Calculated properties

Task: estimate the optB88-vdW//rev-vdW-DF2 result for the reaction Si2H6* → 2 SiH3* on Si-terminated tetragonal WSi2(112) precovered with 12.9 O per nm² (1.24 nm² cell) (remark: not checked against measurements; the surface itself rearranges; may include a further rebuilding of the surface).
Answer: reaction energy at infinite separation of the adsorbed species -0.07 eV